Simulation summary

pair of bare Pt(111) and, as its reference, amorphous SiO2 with 4.1 OH/nm², initial uptake of (cyclopentadienyl)tris(dimethylamido)hafnium with no inhibitor, p_precursor = 10 Pa
functional: transition-state theory on optB88-vdW//r2SCAN+rVV10 (no better than guessing on published processes)
remark: r2SCAN+rVV10 missed its lab check on sticking probabilities; first steps on ideal surfaces, not a film's selectivity; one patch of a glass that a learned potential made; the slab has a lower form; this approach missed its lab check on selectivity; uptake on Pt(111) may be too high
base-10 logarithm of the uptake rate on Pt(111) relative to SiO2 at 150 °C: 0.0
base-10 logarithm of the uptake rate on Pt(111) relative to SiO2 at 250 °C: 0.0
base-10 logarithm of the uptake rate on Pt(111) relative to SiO2 at 350 °C: 0.0